r2SCAN+SOC predicts that P substituting for Se (site 1 of 5) in Ta2W3S5Se5 [Cm] (1 in 15) has a density of electronic states g(E) within roughly 0.4 eV on either side of the Fermi level of 0.285 states/eV per atom.
Experiment gives CoFe (Pm-3m) an ordered moment of 3.05 μB (ordered CsCl type, for Fe, approximate). BEEF-vdW gives CsCl-type CoFe a density of electronic states g(E) within roughly 0.4 eV on either side of the Fermi level of 0.845 states/eV per atom, a spin polarisation in the vicinity of the Fermi level of -66.48 % and a highest spin magnetic moment among all atomic sites of 2.788 μ_B.
r2SCAN+D3(BJ) predicts that MoReS4 [Pmmn] has a density of electronic states g(E) within roughly 0.4 eV on either side of the Fermi level of 0.420 states/eV per atom.
HISS predicts that a Pt substitutional on Au (Pt_Au) (site 2 of 3) in YPd4Au3 [Pmma] (substitution level 1/12) has a density of electronic states g(E) within roughly 0.4 eV on either side of the Fermi level of 0.235 states/eV per atom.
LDA gives a neutral Mo vacancy (V_Mo) (next to 2 Mo and 6 Ta) in Ta2Mo5 [R-3m] (28 atoms/cell) a density of electronic states g(E) within roughly 0.4 eV on either side of the Fermi level of 0.638 states/eV per atom.
HSE06 gives Cu substituting for Ni (12-fold site) in LaZrNi8B2 [P6/mmm] (1 in 24) a density of electronic states g(E) within roughly 0.4 eV on either side of the Fermi level of 0.409 states/eV per atom.
PBEsol predicts that AgPd5Al9 [R3] has a density of electronic states g(E) within roughly 0.4 eV on either side of the Fermi level of 0.221 states/eV per atom and an enthalpy of mixing ΔH_mix from the P-3m1 end members Ag2Al3 and Pd2Al3 of -18.32 meV/atom.
r2SCAN+SOC gives a neutral Sr vacancy in Sr2InSn [Fm-3m] (32-atom cell) a density of electronic states g(E) within roughly 0.4 eV on either side of the Fermi level of 0.560 states/eV per atom.
BEEF-vdW predicts that neutral interstitial H (H_i) in Ga3BNAs3 [P1] (32 atoms/cell) has a density of electronic states g(E) within roughly 0.4 eV on either side of the Fermi level of 0.117 states/eV per atom.
PBEsol gives a Mn substitutional on Ni (Mn_Ni) (5-fold site) in La2Ni3IrGe4 [P-4m2] (substitution level 1/12) a density of electronic states g(E) within roughly 0.4 eV on either side of the Fermi level of 0.614 states/eV per atom, a spin polarisation in the vicinity of the Fermi level of -5.43 % and a highest spin magnetic moment among all atomic sites of 2.434 μ_B.
r2SCAN predicts that neutral interstitial O (O_i) in Nb4B2SnGe [P-6m2] (32 atoms/cell) has a density of electronic states g(E) within roughly 0.4 eV on either side of the Fermi level of 0.422 states/eV per atom.
HSE06+D3(BJ) predicts that neutral interstitial Cu (Cu_i) in MoVS3Se [Pmm2] (24 atoms/cell) has a density of electronic states g(E) within roughly 0.4 eV on either side of the Fermi level of 0.293 states/eV per atom.
HSE06+D3(BJ) predicts that a neutral Ta-on-W antisite in TaWS4 [R3m] (24-atom cell) has a density of electronic states g(E) within roughly 0.4 eV on either side of the Fermi level of 0.362 states/eV per atom.
HSE06 predicts that a Zr substitutional on Ti (Zr_Ti) in cubic titanium trialuminide (substitution level 1/8) has a density of electronic states g(E) within roughly 0.4 eV on either side of the Fermi level of 0.433 states/eV per atom.
HSE06 gives Co3Si [P63/mmc] a density of electronic states g(E) within roughly 0.4 eV on either side of the Fermi level of 0.493 states/eV per atom.
HSE06 gives Y3Ru2Al9 [Immm] a density of electronic states g(E) within roughly 0.4 eV on either side of the Fermi level of 0.312 states/eV per atom.
BEEF-vdW gives Sc3Au2Ga4 [C2/m] a density of electronic states g(E) within roughly 0.4 eV on either side of the Fermi level of 0.528 states/eV per atom.
PBEsol gives ScV2B6 [P6/mmm] a density of electronic states g(E) within roughly 0.4 eV on either side of the Fermi level of 0.311 states/eV per atom.
LDA gives a neutral Cu interstitial in half-Heusler MgCuSb [F-43m] (24-atom cell) a density of electronic states g(E) within roughly 0.4 eV on either side of the Fermi level of 0.183 states/eV per atom.
PBEsol gives CrB-type zirconium monosilicide a density of electronic states g(E) within roughly 0.4 eV on either side of the Fermi level of 0.332 states/eV per atom.
HSE12 gives Au8In3 [C2/m] a density of electronic states g(E) within roughly 0.4 eV on either side of the Fermi level of 0.213 states/eV per atom.
r2SCAN gives a Mg substitutional on Zn (Mg_Zn) in Ir3ZnGa2 [P4/mmm] (substitution level 1/4) a density of electronic states g(E) within roughly 0.4 eV on either side of the Fermi level of 0.187 states/eV per atom.
LDA predicts that a Ge substitutional on Al (Ge_Al) in ZrNbAlC [P-3m1] (substitution level 1/8) has a density of electronic states g(E) within roughly 0.4 eV on either side of the Fermi level of 0.385 states/eV per atom.
r2SCAN gives Rh6Ni5 [P-1] a density of electronic states g(E) within roughly 0.4 eV on either side of the Fermi level of 1.210 states/eV per atom, a spin polarisation in the vicinity of the Fermi level of -19.89 % and a highest spin magnetic moment among all atomic sites of 0.971 μ_B.
WC predicts that a Cd substitutional on Mg (Cd_Mg) in Mg3Y3Cu2Ga [P-62m] (substitution level 1/9) has a density of electronic states g(E) within roughly 0.4 eV on either side of the Fermi level of 0.721 states/eV per atom.
HSE06 gives a Mo substitutional on Ta (Mo_Ta) in TaNbCo3Cu [Amm2] (substitution level 1/6) (remark: doubtful: the cells may differ in a second way, such as a distortion that only some of them made, so their differences needn't come from the stated change) a density of electronic states g(E) within roughly 0.4 eV on either side of the Fermi level of 0.596 states/eV per atom.
r2SCAN+rVV10 gives HfZr12Zn3 [P4/mmm] a density of electronic states g(E) within roughly 0.4 eV on either side of the Fermi level of 0.962 states/eV per atom.
TASK predicts that Ru3Co2NiCu2 [C222] has a density of electronic states g(E) within roughly 0.4 eV on either side of the Fermi level of 1.018 states/eV per atom, a spin polarisation in the vicinity of the Fermi level of -25.67 % and a highest spin magnetic moment among all atomic sites of 2.000 μ_B.
PBEsol predicts that Ag3ZnAl6 [P-3m1] has a density of electronic states g(E) within roughly 0.4 eV on either side of the Fermi level of 0.329 states/eV per atom.
HSE06 gives a S substitutional on O (S_O) (site 3 of 3) in La3SnO3 [P-1] (substitution level 1/12) (remark: doubtful) a density of electronic states g(E) within roughly 0.4 eV on either side of the Fermi level of 0.161 states/eV per atom.
r2SCAN gives a neutral O vacancy (V_O) (next to 2 Co) in Ba2LaCo2TaO8 [P4/mmm] (28 atoms/cell) a density of electronic states g(E) within roughly 0.4 eV on either side of the Fermi level of 0.171 states/eV per atom, a spin polarisation in the vicinity of the Fermi level of -62.19 %, a total spin magnetic moment of the cell of 9.698 μ_B and a highest spin magnetic moment among all atomic sites of 2.373 μ_B.
PBEsol predicts that a Co substitutional on Pt (Co_Pt) in PdPtGe [I-4m2] (with 12.5% cobalt) has a density of electronic states g(E) within roughly 0.4 eV on either side of the Fermi level of 0.405 states/eV per atom.